Formula	Symmetry	Theory	Calculated minimum vertical band gap [eV]
rhombohedral Ga2Zn2CdO6	R3m, No. 160	PBE	0.394